Calculated properties

AlB3N4 in Cm, No. 8 | MS-B86bl | computed E_g (direct): 3.408 eV
Mg2Cd2HgTe5 in Imm2 | r²SCAN+SOC | computed E_g (direct): 1.212 eV